Relaxed structures from a DFT study of these cases:
- C on O's site with added H near the interface of amorphous Al2O3 on amorphous InGaZn4O7
- C on O's site near the interface of amorphous Al2O3 on amorphous InGaZn4O7

They can include metastable forms and reference structures, such as a clean host or a free molecule. Learned potentials proposed many of the starting structures, and made any amorphous part.

A periodic cell (Al52CGa11In11O154Zn44, charge +2), relaxed in HSE06:
273
Lattice="11 0 0 0 11 0 0 0 25.5228" pbc="T T T"
O 2.202 0.319 0
Al 3.642 1.349 0.017
Zn 0.581 1.355 0.142
O 5.533 3.865 0.145
Zn 3.602 4.353 0.079
Zn 2.414 6.853 0.141
O 8.599 7.794 0.203
Al 10.71 4.621 0.329
Zn 5.099 8.685 0.347
Ga 6.676 0.516 0.479
Zn 10.564 7.925 0.474
O 7.029 9.752 0.572
In 7.594 5.879 0.66
O 3.196 8.801 0.746
Zn 8.653 2.314 1.374
O 2.998 5.623 1.43
O 5.986 7.266 1.405
O 3.975 1.872 1.678
O 10.462 1.577 1.795
O 7.805 3.975 2.027
O 6.893 1.373 2.085
O 10.858 4.515 2.119
In 7.714 8.484 2.135
In 5.771 3.219 2.208
O 0.771 7.656 2.186
Zn 4.446 6.595 2.355
Zn 1.334 5.788 2.52
Zn 2.321 8.88 2.535
O 8.507 6.583 2.574
Zn 10.667 10.921 2.747
Ga 3.043 0.983 2.999
O 9.495 9.395 2.974
O 1.668 10.686 3.042
Zn 0.334 2.821 3.132
O 4.919 4.929 3.232
In 8.934 4.83 3.604
O 3.739 7.951 3.634
Zn 10.483 7.786 3.661
O 6.905 9.643 3.66
Zn 6.295 0.702 3.826
O 2.181 2.456 3.784
O 4.364 0.068 3.886
O 5.535 2.59 4.296
O 1.954 5.483 4.417
Zn 5.155 9.11 4.359
In 3.477 3.913 4.485
Ga 8.62 10.065 4.602
O 10.19 3.393 4.674
Zn 5.824 5.763 4.731
O 10.271 0.209 4.766
O 9.928 6.318 4.987
O 0.911 8.432 5.024
Zn 1.056 10.393 5.033
Zn 2.579 7.317 5.106
O 7.579 4.995 5.289
O 7.656 0.501 5.354
O 6.421 7.386 5.517
In 0.368 4.854 5.691
Zn 4.142 0.56 5.754
O 8.953 8.675 5.757
Zn 9.422 1.627 5.895
Ga 8.185 6.862 5.887
O 4.662 4.671 5.987
In 6.433 3.261 6.121
O 4.918 9.766 6.227
O 2.332 0.126 6.317
O 1.693 3.549 6.669
In 10.704 8.006 6.726
Zn 6.545 10.883 6.83
O 5.311 1.545 6.943
O 3.269 7.584 6.914
Zn 5.396 8.091 7.042
Zn 1.499 1.636 7.098
O 8.191 2.589 7.136
O 0.475 6.113 7.424
Zn 2.916 9.525 7.412
O 10.66 1.351 7.614
O 8.844 7 7.696
Zn 4.479 5.319 7.771
O 0.921 9.149 7.939
Zn 2.044 6.93 8.289
O 6.734 9.738 8.344
O 5.825 3.934 8.351
Zn 4.501 2.349 8.517
Ga 1.811 3.914 8.481
O 5.554 6.794 8.493
Zn 9.768 2.785 8.609
Zn 0.001 10.718 8.64
Zn 7.185 2.595 8.827
O 2.603 2.232 8.867
Zn 9.992 5.722 8.924
O 2.98 5.182 9.049
In 8.116 8.455 9.101
O 4.004 9.676 9.229
Zn 6.915 5.534 9.298
O 0.229 3.973 9.388
O 8.531 4.4 9.372
Zn 4.505 7.797 9.704
O 9.403 10.03 9.671
Zn 5.657 10.564 9.834
O 5.724 1.563 9.9
O 2.527 7.617 10.07
O 8.582 2.001 10.154
O 1.082 0.068 10.266
O 10.548 7.001 10.291
O 7.573 7.017 10.416
In 2.525 9.677 10.724
Ga 8.435 0.277 10.771
In 2.212 1.711 10.948
Zn 3.471 5.102 11.133
Ga 8.399 3.654 11.199
Ga 1.113 7.132 11.177
Zn 10.516 9.719 11.346
O 6.983 10.301 11.268
Ga 5.431 2.532 11.44
O 3.707 3.171 11.404
Zn 0.341 4.335 11.37
O 6.58 4.01 11.465
O 5.071 7.509 11.6
O 3.546 0.188 11.749
Zn 8.989 6.888 11.701
O 9.574 4.911 11.865
C 4.838 6.361 11.989
O 1.077 8.774 12.017
O 0.677 2.568 12.073
O 1.659 5.638 12.118
O 9.628 0.243 12.155
O 9.29 8.593 12.649
O 8.527 2.619 12.921
Ga 10.195 1.763 12.967
Zn 6.457 5.371 12.967
Zn 7.558 9.479 12.969
O 5.652 1.622 13.118
Al 4.129 0.49 13.381
O 8.066 6.217 13.711
Zn 10.894 8.602 13.749
Zn 9.694 5.245 13.829
O 2.983 7.437 13.92
O 3.143 1.67 14.114
Ga 7.17 2.37 14.139
Zn 1.515 2.73 14.133
Al 1.91 5.99 14.054
Zn 4.346 3.188 14.176
O 0.205 6.73 14.242
O 2.821 4.433 14.252
Zn 4.816 6.88 14.309
O 6.314 8.231 14.279
O 0.134 1.267 14.395
O 10.808 3.904 14.444
O 6.246 4 14.411
O 4.223 9.998 14.361
O 7.193 10.591 14.589
O 1.231 9.647 14.761
Al 2.838 8.918 14.886
Al 7.666 7.304 15.064
Al 5.774 9.749 15.311
Al 0.372 0.013 15.523
O 7.84 1.844 15.777
O 4.417 5.75 15.94
O 9.148 7.81 15.894
O 9.73 10.404 15.94
Al 8.122 0.126 15.976
O 1.78 5.94 15.974
Al 2.958 4.438 16.147
Al 5.987 4.716 16.129
Al 0.17 6.747 16.068
O 4.629 3.263 16.219
Al 10.875 3.841 16.171
O 1.582 3.214 16.281
O 6.836 6.358 16.27
O 3.216 8.39 16.535
O 5.374 0.161 16.587
O 10.15 5.444 16.666
O 6.436 8.913 16.754
O 0.966 0.51 17.015
O 7.479 4.134 17.009
Al 9.802 8.992 17.006
O 0.405 8.23 17.059
Al 4.894 1.778 17.174
O 9.92 2.9 17.247
Al 3.567 6.516 17.439
Al 1.663 1.958 17.543
Al 8.04 2.498 17.533
Al 8.626 5.331 17.618
O 7.787 0.019 17.739
Al 6.484 7.467 17.849
Al 1.984 8.681 17.818
O 3.14 4.773 17.904
O 3.331 1.52 17.964
Al 6.14 10.255 18.028
O 6.227 2.348 18.229
O 5.082 6.538 18.43
O 7.835 6.586 18.592
O 2.475 7.228 18.622
O 9.527 9.434 18.69
O 2.271 10.048 18.842
O 1.156 2.946 18.911
O 8.863 1.894 19.086
Al 10.262 3.072 19.118
O 6.011 8.815 19.109
O 9.221 4.563 19.157
Al 8.993 0.141 19.263
O 5.145 0.151 19.346
Al 3.384 0.339 19.283
Al 2.561 4.199 19.461
Al 5.79 3.113 19.741
O 1.191 5.293 20.048
O 3.984 3.135 20.095
O 6.496 4.706 20.071
Al 5.235 5.941 20.101
Al 10.047 8.505 20.087
Al 8.225 5.625 20.192
O 0.773 8.416 20.153
O 10.717 0.256 20.265
Al 2.067 6.967 20.331
Al 1.22 10.148 20.432
O 9.375 6.999 20.487
O 3.607 5.602 20.633
Al 5.073 8.655 20.598
O 7.789 10.82 20.559
O 2.479 0.427 20.8
Al 6.15 0.369 20.909
O 10.607 3.027 20.944
O 3.339 8.349 20.973
O 5.929 2.094 21.166
O 5.881 7.168 21.213
Al 0.625 4.378 21.418
Al 10.789 1.429 21.678
O 9.543 9.198 21.651
O 5.313 10.006 21.667
Al 4.274 2.662 21.852
O 8.39 5.57 22.047
O 2.233 3.782 22.065
O 1.857 6.634 22.128
Al 9.041 7.319 22.201
Al 8.442 10.503 22.229
O 0.969 10.095 22.368
O 9.267 1.146 22.514
Al 3.317 5.359 22.514
Al 2.378 0.338 22.59
Al 2.993 8.097 22.73
O 3.983 1.175 22.778
O 4.745 4.112 22.815
O 6.862 0.35 22.964
O 1.097 1.631 22.953
O 10.823 4.832 22.953
O 7.656 7.945 23.035
Al 5.995 7.242 23.107
O 4.224 6.863 23.178
Al 8.991 4.605 23.348
O 10.445 7.511 23.279
O 7.591 3.406 23.4
Al 10.639 9.323 23.385
Al 5.088 10.579 23.385
Al 7.926 1.684 23.525
O 3.278 9.868 23.486
Al 0.811 6.38 23.629
Al 1.666 3.29 23.775
O 8.989 9.971 23.893
Al 6.073 4.237 23.996
O 2.326 5.133 24.109
O 5.779 8.9 24.082
O 6.538 5.902 24.242
O 1.926 7.909 24.168
Al 7.741 8.907 24.569
O 3.021 2.742 24.765
Al 2.126 9.578 24.996
O 5.072 0.417 25.076
O 0.411 3.198 25.094
O 9.104 4.792 25.119
O 0.313 9.56 25.096
O 8.041 1.486 25.246
O 0.398 6.183 25.428

A periodic cell (Al52CGa11In11O154Zn44, charge +2), relaxed in HSE06:
273
Lattice="11 0 0 0 11 0 0 0 25.5228" pbc="T T T"
O 2.208 0.313 0.017
Al 3.646 1.345 0.022
Zn 0.58 1.338 0.149
O 5.539 3.838 0.127
Zn 3.616 4.352 0.054
Zn 2.409 6.862 0.146
O 8.604 7.793 0.198
Al 10.711 4.605 0.308
Zn 10.574 7.918 0.426
Zn 5.118 8.671 0.359
Ga 6.683 0.511 0.48
In 7.617 5.874 0.647
O 7.03 9.743 0.58
O 3.215 8.799 0.736
Zn 8.666 2.308 1.375
O 3.018 5.618 1.407
O 6.034 7.244 1.422
O 3.999 1.855 1.683
O 10.469 1.558 1.81
O 7.811 3.995 2.011
O 6.925 1.361 2.09
O 10.874 4.492 2.093
O 0.806 7.637 2.121
In 7.746 8.484 2.139
In 5.784 3.189 2.198
Zn 4.474 6.563 2.341
Zn 1.347 5.761 2.482
Zn 2.335 8.87 2.528
O 8.637 6.605 2.58
Zn 10.689 10.915 2.787
Ga 3.082 0.958 3.008
O 9.52 9.381 3.015
O 1.698 10.679 3.043
Zn 0.36 2.813 3.125
O 4.915 4.875 3.199
Zn 10.464 7.702 3.547
In 8.951 4.814 3.602
O 3.778 7.936 3.598
O 6.959 9.64 3.675
O 2.204 2.428 3.789
O 4.415 0.032 3.873
Zn 6.364 0.686 3.858
O 5.609 2.557 4.306
Zn 5.205 9.082 4.332
O 1.935 5.461 4.384
In 3.466 3.905 4.485
O 10.221 3.405 4.652
Zn 5.864 5.672 4.691
Ga 8.665 10.021 4.66
O 10.314 0.176 4.807
O 0.946 8.418 4.892
O 9.941 6.343 5.022
Zn 2.59 7.281 5.027
Zn 1.12 10.374 5.04
O 7.611 4.95 5.287
O 7.693 0.435 5.433
O 6.46 7.347 5.381
Zn 4.217 0.482 5.744
In 0.375 4.841 5.698
O 4.638 4.698 5.947
Ga 8.194 6.838 5.897
O 8.963 8.675 5.906
Zn 9.442 1.554 5.959
In 6.466 3.192 6.137
O 4.984 9.675 6.248
O 2.407 0.093 6.317
In 10.822 7.996 6.603
O 1.713 3.545 6.668
O 3.241 7.566 6.832
O 5.369 1.421 6.948
Zn 5.272 7.871 6.855
Zn 6.586 10.749 6.92
Zn 1.564 1.619 7.045
O 8.274 2.593 7.169
O 0.486 6.14 7.414
Zn 3.008 9.49 7.455
O 10.744 1.348 7.622
O 8.683 6.858 7.747
Zn 4.499 5.216 7.798
O 0.952 9.189 7.835
O 5.814 3.818 8.17
Zn 2.153 6.894 8.289
O 5.591 6.72 8.359
Zn 4.514 2.274 8.465
Ga 1.819 3.859 8.493
O 6.882 9.729 8.518
Zn 9.799 2.746 8.609
Zn 0.142 10.737 8.649
O 2.617 2.195 8.872
Zn 7.22 2.706 8.868
Zn 10.051 5.698 8.891
O 2.982 5.14 9.032
Zn 7.174 5.805 8.975
In 8.498 8.553 9.081
O 4.2 9.584 9.279
O 0.211 4.001 9.364
O 8.471 4.478 9.378
Zn 5.518 8.089 9.714
O 9.546 10.203 9.749
O 5.728 1.653 9.922
Zn 5.732 10.701 9.905
O 2.34 7.592 10.041
O 8.622 2.094 10.173
O 10.296 7.161 10.193
O 7.386 7.339 10.341
O 1.256 10.982 10.285
Ga 8.502 0.385 10.849
In 2.714 9.517 10.761
In 2.272 1.675 10.991
Zn 3.381 5.218 11.068
Ga 0.898 7.218 11.094
Ga 8.351 3.747 11.203
O 3.669 3.235 11.419
Zn 0.324 4.329 11.374
Zn 10.752 10.051 11.433
O 7.02 10.479 11.363
Ga 5.396 2.61 11.457
O 6.538 4.071 11.491
O 4.955 7.604 11.62
Zn 8.794 7.014 11.716
O 3.626 0.147 11.755
O 9.555 5.012 11.806
C 4.735 6.445 11.968
O 1.067 8.793 12.047
O 0.713 2.59 12.079
O 1.533 5.729 12.064
O 9.685 0.406 12.242
O 9.263 8.676 12.655
O 8.466 2.703 12.911
Zn 6.359 5.415 12.959
Zn 7.606 9.6 13.007
O 5.642 1.671 13.126
Ga 10.182 1.971 13.104
Al 4.169 0.493 13.389
O 8.012 6.273 13.644
Zn 10.864 8.616 13.723
Zn 9.664 5.298 13.773
O 2.942 7.464 13.911
Al 1.856 6.037 13.996
O 3.164 1.674 14.092
Ga 7.131 2.43 14.138
Zn 1.549 2.715 14.116
Zn 4.314 3.232 14.159
O 2.75 4.457 14.212
O 0.132 6.719 14.211
Zn 4.774 6.904 14.292
O 6.266 8.247 14.308
O 0.181 1.27 14.415
O 10.607 3.778 14.358
O 6.205 4.053 14.415
O 4.197 10.008 14.386
O 7.149 10.614 14.613
O 1.193 9.632 14.793
Al 2.809 8.93 14.896
Al 7.632 7.321 15.045
Al 5.748 9.748 15.331
Al 0.347 0.01 15.54
O 7.812 1.869 15.759
O 4.377 5.773 15.928
O 1.711 5.957 15.924
O 9.134 7.799 15.881
O 9.694 10.411 15.938
Al 8.096 0.155 15.978
Al 0.095 6.747 16.042
Al 10.775 3.786 16.097
Al 2.88 4.488 16.116
Al 5.941 4.733 16.132
O 1.51 3.234 16.234
O 4.585 3.28 16.203
O 6.838 6.359 16.269
O 3.191 8.384 16.542
O 5.339 0.164 16.601
O 10.079 5.404 16.578
O 6.458 8.937 16.769
O 0.923 0.517 17.036
O 7.425 4.128 17.018
Al 9.769 8.993 17
O 0.362 8.21 17.071
Al 4.854 1.794 17.155
O 9.877 2.864 17.235
Al 3.564 6.537 17.438
Al 1.623 1.981 17.516
Al 7.993 2.489 17.542
Al 8.572 5.343 17.578
O 7.763 0.079 17.742
Al 1.946 8.669 17.82
O 3.291 1.536 17.943
O 3.094 4.796 17.872
Al 6.475 7.486 17.852
Al 6.123 10.279 18.038
O 6.184 2.348 18.223
O 5.078 6.538 18.421
O 7.825 6.602 18.584
O 2.467 7.23 18.627
O 9.487 9.45 18.681
O 2.251 10.047 18.829
O 1.128 2.971 18.884
O 8.825 1.924 19.113
Al 10.236 3.087 19.1
O 9.216 4.586 19.116
O 5.986 8.827 19.108
Al 8.974 0.165 19.265
Al 3.356 0.348 19.259
O 5.115 0.158 19.352
Al 2.537 4.207 19.43
Al 5.768 3.122 19.735
O 3.961 3.153 20.073
O 6.49 4.712 20.061
O 1.186 5.297 20.051
Al 5.232 5.949 20.097
O 0.754 8.422 20.133
Al 10.027 8.52 20.072
Al 8.226 5.631 20.171
O 10.697 0.261 20.254
Al 2.06 6.971 20.331
Al 1.205 10.152 20.417
O 9.365 7.01 20.476
O 3.603 5.616 20.628
Al 5.056 8.664 20.6
O 7.766 10.828 20.556
O 2.459 0.439 20.782
Al 6.125 0.381 20.911
O 10.598 3.032 20.93
O 3.323 8.36 20.973
O 5.898 2.105 21.16
O 5.872 7.178 21.209
Al 0.629 4.367 21.411
O 9.532 9.204 21.644
Al 10.778 1.433 21.665
O 5.305 10.009 21.674
Al 4.235 2.675 21.839
O 8.394 5.567 22.029
O 2.241 3.766 22.058
O 1.853 6.637 22.125
Al 9.038 7.317 22.192
Al 8.427 10.507 22.221
O 0.966 10.09 22.348
O 9.26 1.146 22.507
Al 3.317 5.364 22.507
Al 2.37 0.336 22.572
Al 2.985 8.101 22.729
O 3.967 1.18 22.768
O 4.739 4.117 22.806
O 1.089 1.627 22.939
O 10.827 4.826 22.942
O 6.853 0.358 22.962
O 7.655 7.935 23.034
Al 5.99 7.241 23.103
O 4.219 6.868 23.175
Al 8.993 4.597 23.327
O 10.444 7.513 23.27
O 7.591 3.404 23.386
Al 10.633 9.329 23.366
Al 5.082 10.583 23.387
Al 7.924 1.685 23.524
O 3.272 9.872 23.483
Al 0.811 6.374 23.619
Al 1.664 3.278 23.77
O 8.979 9.97 23.886
Al 6.073 4.23 23.983
O 2.324 5.122 24.096
O 5.782 8.898 24.086
O 6.531 5.897 24.239
O 1.922 7.907 24.169
Al 7.736 8.903 24.563
O 3.012 2.733 24.772
Al 2.131 9.579 24.994
O 5.078 0.418 25.075
O 0.401 3.175 25.079
O 9.107 4.785 25.099
O 0.313 9.571 25.075
O 8.044 1.486 25.244
O 0.395 6.167 25.408

A periodic cell (Al52CGa11In11O154Zn44, charge +1, net moment 1 μB), relaxed in HSE06:
273
Lattice="11 0 0 0 11 0 0 0 25.5228" pbc="T T T"
Al 3.634 1.361 0.022
Zn 3.596 4.401 0.026
O 5.536 3.886 0.142
Zn 0.572 1.355 0.155
O 8.582 7.778 0.16
Al 10.703 4.605 0.327
Zn 2.279 6.963 0.319
Zn 10.54 7.92 0.405
Zn 5.109 8.646 0.356
Ga 6.665 0.508 0.478
In 7.592 5.843 0.643
O 7.021 9.741 0.561
O 3.217 8.842 0.756
Zn 8.644 2.301 1.389
O 3.016 5.62 1.414
O 6.028 7.219 1.409
O 3.988 1.869 1.681
O 10.457 1.563 1.81
O 7.798 3.982 2.034
O 6.893 1.366 2.085
O 10.884 4.49 2.112
O 0.884 7.612 2.095
In 7.768 8.461 2.095
In 5.753 3.199 2.23
Zn 4.485 6.528 2.36
O 8.66 6.591 2.535
Zn 1.383 5.715 2.554
Zn 2.393 8.89 2.583
Zn 10.726 10.906 2.761
O 9.564 9.362 2.945
Ga 3.087 0.965 3.02
O 1.706 10.682 3.041
Zn 0.353 2.797 3.143
O 4.898 4.867 3.27
Zn 10.52 7.701 3.53
In 8.967 4.822 3.605
O 3.814 7.913 3.614
O 6.989 9.596 3.624
O 4.414 0.011 3.842
Zn 6.332 0.643 3.827
O 2.196 2.431 3.791
O 5.562 2.532 4.341
O 1.976 5.463 4.436
Zn 5.311 8.952 4.395
In 3.464 3.859 4.583
Ga 8.683 10.011 4.582
O 10.231 3.399 4.677
O 10.323 0.166 4.775
Zn 5.801 5.694 4.791
O 0.963 8.404 4.878
O 9.98 6.324 4.992
Zn 2.635 7.309 5.073
Zn 1.108 10.357 5.069
O 7.709 0.435 5.324
O 7.613 4.996 5.259
O 6.392 7.36 5.485
Zn 4.259 0.442 5.726
In 0.402 4.831 5.724
O 8.96 8.646 5.797
Zn 9.441 1.54 5.925
Ga 8.17 6.859 5.852
O 4.651 4.64 6.039
In 6.462 3.201 6.145
O 5.116 9.724 6.184
O 2.417 0.157 6.274
In 10.792 7.971 6.587
O 1.778 3.54 6.673
O 3.252 7.716 6.862
Zn 6.676 10.788 6.854
O 5.369 1.42 7.029
Zn 1.484 1.625 7.013
O 8.195 2.445 7.134
Zn 5.319 8.067 7.114
O 0.554 6.16 7.402
Zn 2.776 9.551 7.518
O 10.687 1.419 7.629
O 8.723 6.86 7.689
O 0.781 9.358 7.694
Zn 4.653 5.08 7.929
O 6.242 4.032 8.141
Zn 2.296 6.787 8.248
O 5.625 6.728 8.431
O 6.876 9.673 8.408
Ga 1.947 3.787 8.522
Zn 4.209 1.192 8.568
Zn 9.695 2.814 8.581
Zn 7.353 5.591 8.684
Zn 0.048 10.814 8.706
Zn 6.999 2.376 8.771
O 2.533 2.07 8.913
Zn 10.24 5.694 8.936
O 3.083 5.101 9.056
In 8.423 8.488 9.089
O 3.926 10.214 9.071
O 8.77 4.434 9.339
O 0.368 3.991 9.401
O 9.482 10.141 9.75
O 5.657 1.482 9.921
O 2.362 7.707 9.909
Zn 5.767 10.39 9.879
O 8.482 2.026 10.119
O 10.409 7.152 10.207
Zn 5.658 7.174 10.253
O 1.188 10.947 10.332
O 7.579 7.086 10.35
Ga 8.459 0.337 10.848
In 2.789 9.539 10.781
In 2.198 1.652 11.032
Ga 8.364 3.712 11.117
Ga 1.023 7.237 11.066
Zn 3.466 5.192 11.171
O 7.025 10.319 11.334
Ga 5.388 2.549 11.396
O 6.55 4.004 11.41
Zn 0.363 4.345 11.37
Zn 10.729 9.991 11.438
O 3.667 3.207 11.463
Zn 8.967 6.945 11.727
O 4.659 7.879 11.735
O 3.57 0.173 11.818
O 9.571 4.954 11.823
C 4.709 6.533 12.031
O 0.694 2.602 12.124
O 1.577 5.747 12.062
O 1.121 8.785 12.056
O 9.661 0.392 12.216
O 9.309 8.648 12.654
Zn 6.38 5.47 12.804
O 8.457 2.693 12.884
Zn 7.605 9.508 13.019
O 5.636 1.659 13.11
Ga 10.155 1.95 13.1
Al 4.159 0.509 13.43
O 8.012 6.25 13.649
Zn 10.926 8.588 13.715
Zn 9.633 5.243 13.785
Al 1.847 6.049 14.007
O 2.878 7.494 13.978
Ga 7.107 2.469 14.1
Zn 1.527 2.699 14.141
Zn 4.294 3.272 14.086
O 3.17 1.689 14.163
O 2.714 4.462 14.223
O 0.119 6.687 14.229
Zn 4.728 6.907 14.16
O 6.172 4.1 14.342
O 6.275 8.226 14.313
O 0.165 1.243 14.402
O 10.579 3.748 14.39
O 4.192 10.013 14.414
O 7.153 10.586 14.6
O 1.182 9.638 14.83
Al 2.801 8.95 14.938
Al 7.634 7.295 15.041
Al 5.75 9.732 15.319
Al 0.325 0.012 15.555
O 7.777 1.878 15.729
O 4.38 5.801 15.899
O 9.12 7.798 15.888
Al 8.077 0.167 15.957
O 1.712 5.966 15.965
O 9.674 10.419 15.95
Al 10.752 3.787 16.119
Al 2.883 4.487 16.112
Al 5.921 4.744 16.084
Al 0.084 6.737 16.057
O 1.493 3.245 16.247
O 4.581 3.299 16.173
O 6.875 6.345 16.298
O 5.335 0.178 16.591
O 10.052 5.403 16.591
O 3.179 8.401 16.582
O 6.435 8.942 16.775
O 7.396 4.114 16.99
Al 9.75 8.994 16.998
O 0.895 0.532 17.051
Al 4.837 1.811 17.124
O 0.339 8.207 17.09
O 9.855 2.843 17.238
Al 3.537 6.557 17.407
Al 1.606 1.993 17.522
Al 7.966 2.484 17.53
Al 8.503 5.37 17.546
O 7.748 0.101 17.731
Al 1.921 8.667 17.847
O 3.279 1.546 17.931
O 3.105 4.797 17.87
Al 6.455 7.502 17.86
Al 6.104 10.295 18.028
O 6.158 2.349 18.215
O 5.051 6.564 18.412
O 7.794 6.616 18.608
O 2.45 7.222 18.634
O 9.464 9.457 18.681
O 2.236 10.059 18.835
O 1.108 2.984 18.889
O 8.792 1.933 19.123
Al 10.201 3.097 19.094
O 9.178 4.592 19.09
O 5.978 8.848 19.112
Al 8.954 0.174 19.258
Al 3.341 0.365 19.254
O 5.096 0.165 19.352
Al 2.526 4.22 19.424
Al 5.747 3.122 19.727
O 3.942 3.151 20.07
O 6.466 4.712 20.055
O 1.174 5.306 20.058
Al 5.214 5.956 20.078
O 0.744 8.435 20.125
Al 10.016 8.523 20.065
Al 8.214 5.636 20.163
O 10.683 0.271 20.253
Al 2.053 6.976 20.337
Al 1.192 10.166 20.417
O 9.37 7.007 20.474
O 3.591 5.616 20.627
Al 5.042 8.671 20.596
O 7.753 10.83 20.555
O 2.445 0.454 20.782
Al 6.11 0.384 20.902
O 10.571 3.043 20.926
O 3.313 8.363 20.983
O 5.881 2.106 21.156
O 5.861 7.181 21.194
Al 0.616 4.365 21.409
O 9.531 9.207 21.641
Al 10.76 1.444 21.661
O 5.294 10.014 21.673
Al 4.214 2.677 21.834
O 2.233 3.76 22.046
O 8.392 5.565 22.026
O 1.848 6.65 22.132
Al 9.043 7.313 22.19
Al 8.418 10.507 22.217
O 0.956 10.096 22.348
O 9.248 1.147 22.508
Al 3.307 5.362 22.503
Al 2.355 0.344 22.574
Al 2.985 8.091 22.746
O 3.953 1.181 22.768
O 4.726 4.112 22.808
O 1.071 1.636 22.936
O 10.82 4.821 22.945
O 6.844 0.354 22.968
O 7.647 7.947 23.005
Al 5.987 7.236 23.082
O 4.221 6.855 23.163
Al 8.986 4.596 23.33
O 10.45 7.511 23.27
O 7.58 3.402 23.388
Al 10.627 9.329 23.36
Al 5.069 10.586 23.386
Al 7.913 1.682 23.528
O 3.261 9.871 23.484
Al 0.83 6.37 23.639
Al 1.656 3.29 23.769
O 8.973 9.968 23.882
Al 6.061 4.234 23.982
O 2.297 5.113 24.08
O 5.77 8.89 24.078
O 6.543 5.897 24.211
O 1.94 7.891 24.205
Al 7.716 8.905 24.542
O 3.013 2.751 24.768
Al 2.13 9.588 24.997
O 5.063 0.428 25.069
O 0.399 3.184 25.088
O 9.098 4.767 25.107
O 0.309 9.563 25.072
O 8.033 1.484 25.249
O 0.366 6.168 25.413
O 2.193 0.33 25.518
